Simulation summary

When gaseous SiEt2 (name: diethylsilicon) is calculated with G0W0@ωB97X-D3(BJ)//ωB97X-D3(BJ), the binding energy of occupied level 1 counted down from the HOMO, degenerate levels counted once is 8.2 eV, the binding energy of occupied level 2 counted down from the HOMO, degenerate levels counted once is 10.3 eV, the binding energy of occupied level 3 counted down from the HOMO, degenerate levels counted once is 12.4 eV, the binding energy of occupied level 4 counted down from the HOMO, degenerate levels counted once is 12.8 eV, the binding energy of occupied level 5 counted down from the HOMO, degenerate levels counted once is 13.1 eV and the binding energy of occupied level 6 counted down from the HOMO, degenerate levels counted once is 13.8 eV. We ran r2SCAN with semicore states on a Ga atom (bonded to 4 O at 1.84 to 1.86 Å) in amorphous Ga-Zn oxide (Ga:Zn = 1:1) (defect-free, quenched sample 6) (remark: such values missed their lab check; a learned potential made the glass) and found that its nuclear quadrupole coupling constant C_Q of ⁷¹Ga is 14.0 MHz. We ran HSE06 on r2SCAN geometries on an O atom (neighbours Ga at 1.83 Å (which has 4 O), Zn at 2.02 Å (4 O), In at 2.09 Å (5 O); 2.58 Å from the defect) at an O vacancy (charge +2; the missing O was bonded to 2 In, 1 Ga and 1 Zn; nearest metals Zn at 2.2 Å, Ga at 2.3 Å, In at 2.5 Å, In at 2.5 Å and Ga at 3.2 Å) in amorphous mixed oxide of indium, gallium and zinc in the atomic proportions 4:1:1 (remark: such values missed their lab check; a learned potential made the glass; includes a lasting rearrangement of the glass) and found that its oxygen-17 quadrupolar coupling C_Q is 6.05 MHz and its η<sub>Q</sub> is 0.51. When gadolinium and titanium co-doped monoclinic Hf<sub>0.5</sub>Zr<sub>0.5</sub>O<sub>2</sub> (P21/c) on 6.25% and 3.12% of cation sites respectively, with 1.56% of O sites vacant for charge compensation (cell and ions relaxed to zero stress, single Zr<sub>15</sub>Hf<sub>14</sub>Gd<sub>2</sub>TiO<sub>63</sub> SQS cell) is calculated with r2SCAN+rVV10, the mean static dielectric constant at fixed strain is 18.8, the smallest principal static relative permittivity, strain-clamped is 15.9, the intermediate principal static κ at fixed strain is 19.4 and the largest principal static ε<sub>r</sub> at constant strain is 21.0. When Br-covered InP(110) at a coverage of 4.1 Br atoms/nm², starting from the clean surface (in-plane supercell area: 1.47 nm2) is calculated with r2SCAN+rVV10 (remark: a rebuilt layer, which a real surface needn't reach; this method missed its lab check on level shifts), the E<sub>vac</sub>(modified) − E<sub>vac</sub>(unmodified), each relative to the potential deep in the slab is 1.02 eV. We ran ωB97M-V/SMD//B3LYP-D4 on the aqueous oxidation of the Si-Si bond of SiH(SiH3)2-SiH3 (a cluster model of silicon) by H2O2 (4 further explicit waters, etchant at 1 mol/L, multistep oxidation) (remark: this method missed its lab check; no saddle was found, so a constrained structure stands in for it) and found that its first transition-state free energy referenced to the reactants at infinite separation (silicon–oxygen bond formation, 25 °C) is 105.6 kJ mol⁻¹. When an O atom (bonded to 1 In and 2 Ga; 3.65 Å from the defect) at an O vacancy holding one H (charge -1; as H on metal; the missing O was bonded to 1 In and 2 Ga; nearest metals Ga at 1.8 Å, Ga at 2.0 Å, In at 2.4 Å, Ga at 2.8 Å and In at 3.1 Å) in a-In-Ga-O (cation ratio In:Ga = 2:1) is calculated with DFT (r2SCAN) (remark: not checked against measurements; a learned potential made the glass; it may ionize in a larger cell; metals trap two of the electrons, and in HSE06 such forms are almost never as stable as charge +1; without the cell's charged background, about 0.2 eV higher per unit of positive charge; with the core hole its sign may differ), the O 1s binding energy shift without final-state effects, relative to the O average in the defect-free film is 0.04 eV and the initial-state O 1s core-level binding energy shift relative to the same atom in the defect-free structure is 0.04 eV. We ran LAK on r2SCAN geometries on an O atom (bonded to 1 Ga and 2 Zn; 1.98 Å from the defect) at interstitial H (charge +1; as a hydroxyl; nearest metals In at 2.6 Å, In at 2.7 Å, In at 2.7 Å, Ga at 2.8 Å and In at 3.0 Å) in amorphous mixed oxide of indium, gallium and zinc in the atomic proportions 3:2:1 (remark: such values missed their lab check; a learned potential made the glass) and found that its oxygen-17 quadrupolar coupling C_Q is -3.97 MHz. When a shorted capacitor of polar (Pca21) Hf0.5Zr0.5O2 (001) on Ti-ended TiN(111) and under Ta(110) (8 cation planes thick, ordered alloy, rock-salt TiN and bcc Ta strained to fit the film, abrupt single-domain model, polarization counted from cubic fluorite, polarized toward the top interface) is calculated with r2SCAN+rVV10 (remark: not checked against measurements), the P<sub>⊥</sub>(mid-film)/P<sub>⊥</sub>(bulk) is 111 %. We ran DD-PBE0 on HSE06 geometries on an Y-on-Zr substitution paired with a Ta-on-Zr substitution in monoclinic ZrO<sub>2</sub> (charge -1, spin 1/2, about C1 symmetry, nucleus: O with 1 Ta at 2.03 Å and 2 Zr at 2.09 to 2.15 Å, 2.03 Å from the atom with the most spin) and found that its isotropic part of the ¹⁷O hyperfine tensor is 3.96 MHz, its A<sub>dip</sub>(¹⁷O) (A∥ = A<sub>iso</sub> + 2A_dip) is -2.68 MHz, its quadrupolar coupling constant χ of oxygen-17 is -1.62 MHz and its net unpaired spin inside the atomic Voronoi polyhedron is 0.031 electrons. We ran r2SCAN + one-dimensional multiphonon theory with HSE06 coupling on a Cr-on-Ge substitution in rutile GeO<sub>2</sub> in P4<sub>2</sub>/mnm (net spin moment: 1 μB for charge +1, 2 μB for charge 0) (remark: one charge would lose its carrier to a band; from an extrapolated curve; other routes probably dominate; depends on where the coupling is taken; such values missed their lab check badly, and real capture can be far faster) and found that its σ<sub>p</sub>(T = 300 K) for direct multiphonon capture of a hole at a defect of charge 0 is 8.9e-21 cm². We ran G0W0@ωB97X-D3(BJ)//ωB97X-D3(BJ) on gaseous Te(iPr)F (name: fluoro(isopropyl)tellurium) (remark: not checked against measurements) and found that its binding energy of occupied level 2 counted down from the HOMO, degenerate levels counted once is 10.5 eV, its binding energy of occupied level 3 counted down from the HOMO, degenerate levels counted once is 12.9 eV, its binding energy of occupied level 4 counted down from the HOMO, degenerate levels counted once is 14.0 eV, its binding energy of occupied level 5 counted down from the HOMO, degenerate levels counted once is 14.1 eV, its binding energy of occupied level 6 counted down from the HOMO, degenerate levels counted once is 14.3 eV and its binding energy of occupied level 7 counted down from the HOMO, degenerate levels counted once is 14.5 eV. We ran PBEsol (partly with r2SCAN force constants) + T-matrix and Boltzmann transport on interstitial Ni in wurtzite AlN in P63mc (charge +1, 1 unpaired electron, no free-carrier scattering, 1e20 defects/cm³) (remark: the same calculation in r2SCAN missed its lab check on dopants that give free carriers; the defect's scattering is probably a little low; leaves out scattering by the defect's spin or reorientation; sensitive to a small gap between the defect's levels) and found that its average rate of phonon scattering by defects at 2 THz from bond-stiffness changes alone is 2.3 ns⁻¹, its average rate of phonon scattering by defects at 3 THz from bond-stiffness changes alone is 22 ns⁻¹, its average rate of phonon scattering by defects at 4 THz from bond-stiffness changes alone is 140 ns⁻¹, its average rate of phonon scattering by defects at 6 THz from bond-stiffness changes alone is 110 ns⁻¹, its average rate of phonon scattering by defects at 8 THz from bond-stiffness changes alone is 120 ns⁻¹ and its average rate of phonon scattering by defects at 12 THz from bond-stiffness changes alone is 170 ns⁻¹. When an Au-on-Hf substitution in HfZrO<sub>4</sub> in Pc (net spin moment: 0 μB for charge +1, 1 μB for charge 0) is calculated with DD-r2SCAN, the transition level ε(+1/0) measured from the VBM is 1.58 eV and the donor ionization energy (+1/0) is 4.75 eV. When a Si dangling bond (backed by three Si, a centre of the Pb family) near the interface of Si(110) topped by SiO<sub>2</sub> and then HfO<sub>2</sub> (0.6 Å into the Si from interface 4, the lower (110) face of Si against SiO2, total charge 0, reaction: Si• + H2 → Si-H + H) is calculated with r2SCAN+rVV10 + transition-state theory with a kT/h prefactor (remark: one path at one site in one model; the released atom ends up bonded, not free; the same calculation in HSE06 missed its lab check), the lg(k<sub>f</sub>/s⁻¹), ZPE-corrected, at 125 °C is 3.1, the lg(k<sub>f</sub>/s⁻¹), ZPE-corrected, at 400 °C is 7.3, the log10(k<sub>reverse</sub> [s⁻¹]) at 125 °C, incl. ZPE is 4.3 and the log10(k<sub>reverse</sub> [s⁻¹]) at 400 °C, incl. ZPE is 8.0. We ran rev-vdW-DF2 on the band of the Si-O stretch of OH bonded to Si (mixed with the bend of OH bonded to Si; motion of the slab's own bonds; 6 modes per cell) at the reacting site before the step O-SiMe3* + Si2Cl6 → O-Si(SiCl3)Cl2* + SiMe3Cl (earlier: SiMe3(NMe2) binds at O-H and loses NMe2 as HNMe2; SiCl3 = trichlorosilyl) on SiO<sub>2</sub>(101) (α-cristobalite, 4.9 single silanols/nm²) (slab model with a cell area of 1.6 nm²) (remark: not checked against measurements) and found that its surface-normal component of the infrared intensity per cell is 420 km/mol. We ran BEEF-vdW on rev-vdW-DF2 geometries on an ordered monolayer of the alkyne C10H18 (Si-H* + R-C≡CH → Si-CH=CHR*, R = octyl) on Si(110), with one H on each top Si atom (3.19 molecules per nm², 2 per cell) (remark: not checked against measurements) and found that its average reaction energy per adsorbate (uncoated surface and gas as reference, negative = favourable) is -2.35 eV. We ran ωB97X-D3(BJ) on gaseous Ta(GeH2I)I4 and found that its dipole moment is 1.38 D. When Cl-precovered Mo(110) (8.9 Cl per nm²) with adsorbed CH<sub>3</sub>CH<sub>2</sub>I (periodic surface cell of 1.12 square nanometres) is calculated with rev-vdW-DF2 (remark: this method missed its lab check on clean surfaces; it binds differently on the clean surface), the adsorption energy penalty vs. the clean surface (positive = weaker binding) is 1.08 eV. When the reaction H2O2* → 2 OH* on Ir(111) precovered with 1.9 hfac per nm² (1.61 nm² cell, hfac: hexafluoroacetylacetonate) is calculated with harmonic transition-state theory on r2SCAN+rVV10//rev-vdW-DF2 (remark: the same calculation in rev-vdW-DF2 missed its lab check on clean surfaces' barriers; the saddle has no imaginary mode on a rigid slab; any barrier to entering the layer is left out; the saddle is mainly another motion than the bond's breaking), the log10 of the reactive sticking probability at 300 °C, assuming no blocking by the layer is 0.0. We ran optB86b-vdW on r2SCAN geometries on Fe impurity in HfC in Fm-3m (chemical potentials bounded by the elemental phases or spontaneous vacancy formation, competing compounds not considered) (remark: the same calculation in r2SCAN missed its lab check; this route is in doubt) and found that its equilibrium activation energy for diffusion by the Hf vacancy mechanism, relative to its most stable site (Hf-rich limit) is 11.22 eV and its activation energy for Hf-vacancy-mediated diffusion at equilibrium under C-rich conditions, referenced to the most stable site is 9.80 eV. When an O vacancy paired with a Ti-on-Mg substitution in rocksalt MgO (lowest-energy structure taken separately for each charge) is calculated with DFT (r2SCAN) (remark: not checked against measurements), the relaxation volume in charge state -1 with the Fermi level at the valence band maximum is 8.2 Å³ and the V<sub>rel</sub> (q = -1, E<sub>F</sub> = CBM) is -1.6 Å³. We ran r2SCAN on r2SCAN+rVV10 geometries on a surface S atom (bonded to Zn, and to Si of the adsorbate; accepting 2 H bonds from S; 0.1 Å below the adsorbate-free surface's top heavy atom) beside the adsorbed product of the step S-H* + SiH3(NiPr2) → S-SiH3* + HNiPr2 on zinc-blende ZnS(110), with one H2S for each top Zn, a third of them split into SH and H (coverage 0.82 per nm²) (remark: the surface is metastable, as it has a lower form; the product may have lower forms) and found that its Bader charge on S in the ground state is -1.19 e and its Bader charge of S with the core hole (hole charge included) is -0.71 e. We ran DFT (r2SCAN) on interstitial N atom at an edge-type threading dislocation (a-type) in SiC in P6<sub>3</sub>mc (4H, Burgers vector b = 1/3⟨11-20⟩, dislocation line ∥ [0001], (1-100) glide plane, most stable core found, one defect every 10.1 Å along the dislocation) (remark: not checked against measurements) and found that its charge transition level ε(+3/+1) in the bulk, relative to the VBM is 0.25 eV, its charge transition level ε(+1/0) in the bulk, relative to the VBM is 0.54 eV and its charge transition level ε(0/-1) in the bulk, relative to the VBM is 1.74 eV. When an ordered monolayer of the phosphonic acid C12H27O3P (R-PO(OH)2 → RPO3H* + H*, R = dodecyl, H* on a surface anion) on bare tetragonal SrTiO3(001), TiO2-ended (2.2 molecules per square nanometre, with 2 in the computational cell) is calculated with BEEF-vdW on rev-vdW-DF2 geometries (remark: not checked against measurements), the average reaction energy per adsorbate (uncoated surface and gas as reference, negative = favourable) is -3.34 eV. We ran HSE06 on r2SCAN geometries on an O atom (bonded to 3 In and 1 Zn; 2.76 Å from the defect) at an O vacancy (charge +2; the missing O was bonded to 2 In and 2 Zn; nearest metals Zn at 2.1 Å, In at 2.4 Å, Zn at 2.5 Å, In at 2.7 Å and In at 3.2 Å) in a-In-Zn-O (cation ratio In:Zn = 2:1) (remark: such values missed their lab check; a learned potential made the glass) and found that its oxygen-17 quadrupolar coupling C_Q is -2.49 MHz. We ran HSE06 on r2SCAN geometries on a Ga atom (bonded to 4 O; 3.18 Å from the defect) at an O vacancy (charge +2; the missing O was bonded to 1 In, 1 Ga and 2 Zn; nearest metals Zn at 1.5 Å, Ga at 2.3 Å, In at 2.4 Å, Ga at 3.2 Å and Zn at 3.3 Å) in low-density amorphous InGaZnO<sub>4</sub> (5.53 g/cm³) (remark: such values missed their lab check; a learned potential made the glass) and found that its nuclear quadrupole coupling constant C_Q of ⁷¹Ga is -13.3 MHz. We ran HSE06 on r2SCAN geometries on Sb on Al's site at the Sb core of the 30° Shockley partial in AlSb in F-43m (Burgers vector 1/6⟨112⟩, line along ⟨110⟩, glide plane (111), core structure: glide set, with its core atoms paired along the line, one defect per 17.5 Å of line) (remark: the same calculation in r2SCAN missed its lab check in Si; includes the potential of a charged line, which depends on the cell) and found that its binding energy to the dislocation (positive = attractive) for a mid-gap Fermi level, charge state -2 at the core and +1 in the bulk is 0.85 eV, its defect–dislocation interaction energy at defect charge q = +2, with attraction counted as positive is -0.09 eV, its defect–dislocation interaction energy at defect charge q = +1, with attraction counted as positive is 0.19 eV and its defect–dislocation interaction energy at defect charge q = -2, with attraction counted as positive is 2.53 eV. We ran DFT-PBEsol on Ni diffusing along the (10-12)[1-210] STGB of hcp Ru (remark: the same calculation in r2SCAN missed its lab check; may depend on the cell's width) and found that its E<sub>m</sub> of the Ni interstitial/interstitialcy along [10-1-1] is 2.62 eV. We ran ωB97M-V/SMD//B3LYP-D4 on the reaction of the OH⁻ anion with ZrF<sub>3</sub>–OZr(OH)<sub>3</sub> (model compound for ZrO<sub>2</sub>) that cleaves the Zr–O linkage in water (3 more waters included explicitly, 1 mol dm⁻³ etchant, proceeds by hydrolysis) (remark: this method missed its lab check; the metal has fewer neighbors than in many solids, so may react far more easily than its film; the metal may hold too few waters; ωB97M-V's barriers on metals are below measured ones; forms with a further bridge, which can be much lower, were left out) and found that its gas-phase electronic energy component of the Gibbs free energy of activation at 25 °C is 57.5 kJ mol⁻¹, its implicit solvation contribution to the free energy barrier at 25 °C is -1.5 kJ mol⁻¹ and its ZPE correction to the activation free energy at 25 °C is 2.8 kJ mol⁻¹. We ran ωB97M-V/C-PCM//B3LYP-D4 on the aqueous oxidation of the Si-C bond of Si(OH)2F-CH3 (a cluster model of a low-k organosilicate) by H2O2 (3 further explicit waters, etchant at 1 mol/L, multistep oxidation) (remark: this method missed its lab check; in ωB97M-V/SMD it lies below a neighboring minimum, so is no barrier from that side) and found that its free energy of TS1 (Si–O formation with H transfer) relative to the isolated reactants at 25 °C is 61.8 kJ mol⁻¹. We ran r2SCAN+rVV10 on the reaction PH2* → PH* + H* (decomposition of an adsorbed fragment; the group's H moves to a surface As atom that is three or more bonds from its site) at two bonded surface atoms (In-PH2 and As-H) on InAs (110) surface, otherwise clean (1.57 nm² simulation cell) (remark: the surface rearranged as it relaxed) and found that its zero-point vibrational energy correction to the barrier height is -0.06 eV.